HISS run on V_O–N complex near the a-Al2O3/a-InGaZnO4 interface, 0.6 Å from interface 1 on the amorphous Al2O3 side (remark: one site in one model; a lower structure may be missing; includes a wider rearrangement of the stack; not checked against measurements) finished: passivation energy with respect to molecular N2 for E_F at midgap of amorphous InGaZnO4 (exothermic < 0) = 3.52 eV, ΔE_pass for NH3 → passivated defect + 3/2 H2, E_F at midgap of a-InGaZnO4 (negative = exothermic) = 4.75 eV
DFT-r2SCAN run on missing O atom with N added, near the boundary of amorphous SiO2 on amorphous InGaZnO4 (model 2), 3.2 Å from interface 1 on the amorphous InGaZnO4 side (remark: one site in one model; a nearby site is lower; a lower state of another sort isn't counted; a lower structure may be missing; not checked against measurements) finished: passivation energy with respect to molecular N2 for E_F at midgap of amorphous InGaZnO4 (exothermic < 0) = 1.07 eV, ΔE_pass for NH3 → passivated defect + 3/2 H2, E_F at midgap of a-InGaZnO4 (negative = exothermic) = 2.06 eV
DFT-r2SCAN run on V_O–N complex near the a-Al2O3/a-InGaZn4O7 interface, 0.1 Å from interface 1 on the amorphous Al2O3 side (remark: one site in one model; a nearby site is lower; a lower state of another sort isn't counted; a lower structure may be missing; includes a wider rearrangement of the stack; not checked against measurements) finished: passivation energy with respect to molecular N2 for E_F at midgap of amorphous InGaZn4O7 (exothermic < 0) = 2.03 eV, ΔE_pass for NH3 → passivated defect + 3/2 H2, E_F at midgap of a-InGaZn4O7 (negative = exothermic) = 3.02 eV
HISS run on V_O–N complex near the a-Al2O3/a-In3GaZn2O8 interface, 0.4 Å from interface 2 on the amorphous Al2O3 side (remark: one site in one model; a nearby site is lower; a lower state of another sort isn't counted; includes a wider rearrangement of the stack; a lower structure may be missing; not checked against measurements) finished: passivation energy with respect to molecular N2 for E_F at midgap of amorphous In3GaZn2O8 (exothermic < 0) = 1.26 eV, ΔE_pass for NH3 → passivated defect + 3/2 H2, E_F at midgap of a-In3GaZn2O8 (negative = exothermic) = 2.48 eV
DFT-r2SCAN run on complex of one oxygen vacancy and one added nitrogen atom near the boundary between an amorphous Al2O3 film and bixbyite-phase In2O3(001), depth into In2O3 (bixbyite) from interface 1: 7.3 Å (remark: one site in one model; not checked against measurements) finished: ΔE_rxn of passivation at E_F = (E_c + E_v)/2 of bixbyite In2O3 (reference: N2 molecules, negative = exothermic) = 2.94 eV, passivation reaction energy (negative if exothermic) from NH3, releasing 3/2 H2 (Fermi level at mid-gap of bixbyite In2O3) = 3.93 eV
DFT-r2SCAN run on V_O–N complex near the a-Al2O3/a-InGa3Zn2O8 interface, 1.2 Å from interface 1 on the amorphous Al2O3 side (remark: one site in one model; a nearby site is lower; a lower state of another sort isn't counted; includes a wider rearrangement of the stack; a lower structure may be missing; not checked against measurements) finished: passivation energy with respect to molecular N2 for E_F at midgap of amorphous InGa3Zn2O8 (exothermic < 0) = 2.12 eV, ΔE_pass for NH3 → passivated defect + 3/2 H2, E_F at midgap of a-InGa3Zn2O8 (negative = exothermic) = 3.11 eV